DFT results

Compound	Symmetry	Method	Highest ²⁰⁹Bi NQR frequency [MHz]
Ba2BiCl	R-3m	r2SCAN+rVV10	30.0